Computed values

r2SCAN meta-GGA gives AgO₈RuS₂ (space group C2/m, No. 12) a distance to the next valence band of its spin of 0.29 eV.
r2SCAN+U+rVV10 gives Ga2CrCl8 (space group C2/m) a distance to the next valence band of its spin of 0.89 eV.
r2SCAN meta-GGA predicts that CaCuO₇P₂ (space group P1̄, No. 2) has a distance to the next valence band of its spin of 0.00 eV.
r2SCAN meta-GGA gives Ac₃AlCu₂O₉ (space group P3̄m1, No. 164) a distance to the next valence band of its spin of 0.00 eV.
r2SCAN+U predicts that FeMn₂O₆Ta (space group R3, No. 146) has a distance to the next valence band of its spin of 0.00 eV.
r2SCAN+U gives O₄VZr (space group Cmmm, No. 65) a distance to the next valence band of its spin of 0.00 eV.
r2SCAN+U gives iron oxyfluoride (FeOF) (space group I4₁/a, No. 88) a distance to the next valence band of its spin of 0.00 eV.
r2SCAN+U predicts that TiV2O6 (space group C2/m) has a distance to the next valence band of its spin of 0.01 eV.